Zn₅Pd₂Ir (space group I4/mmm, #139), neutral Pd(Ir), 32 atoms per supercell
functional: HSE06
DOS within ~0.4 eV of EF: 0.218 states/eV per atom

Sn₃InCuAu (space group P3m1, #156), neutral V(Cu) (next to 2 In and 6 Sn), pure-element reservoirs, 36-atom supercell
functional: r2SCAN
E_f: 0.16 eV

Rh5Cu2 (space group Immm)
functional: HSE06
remark: doubtful: it includes the strain energy of another functional's geometry
formation energy per atom: 0.06 eV atom⁻¹

CrV₃ (space group P4/mmm, #123), Mn(Cr), substituted fraction x = 1/8
functional: MS-B86bl
DOS within ~0.4 eV of EF: 1.340 states/eV per atom

Al₃GaB₄N₈ (space group Cm, #8), C(N) (site 3 of 8), substituted fraction x = 1/16
functional: AK13
computed width of the largest electronic gap close to EF: 4.125 eV
computed energy separation between the highest filled and lowest empty states: 0.000 eV

LuNi4Cd (space group F-43m), neutral Lu vacancy, 24-atom cell, from the pure elements
functional: PBEsol
E_f: 4.28 eV

SnMn₃N (space group Pm3̄m, #221), S(N), substituted fraction x = 1/7
functional: PBEsol
DOS within ~0.4 eV of EF: 0.976 states/eV per atom
spin polarisation in the vicinity of the Fermi level: -14.48 %
net μ_spin per cell: 17.93 μ_B
maximum local spin moment: 0.880 μ_B

Ga₂MnS₂Se₂ (space group P1, #1), neutral V(Se) (site 1 of 2), pure-element reservoirs, 35-atom supercell
functional: HSE06
E_f: 2.81 eV